DFT results

We ran PBEsol on the band of the Si-O stretch of OH bonded to Si (mixed with the bend of OH bonded to Ge; motion of the slab's own bonds; 4 modes per cell) at the reacting site before the step Ge-O-H* + Hf(NMe2)4 → Ge-O-Hf(NMe2)3* + HNMe2 (earlier: GeCl4 binds at O-H and loses Cl as HCl, then H2O replaces the grafted group's Cl with OH, releasing HCl (three times)) on α-cristobalite SiO2(101) with 4.9 single silanols per nm² (1.6 nm² cell) (remark: such values missed their lab check in r2SCAN+rVV10) and found that its harmonic freq. (intensity-weighted avg.) is 912 1/cm.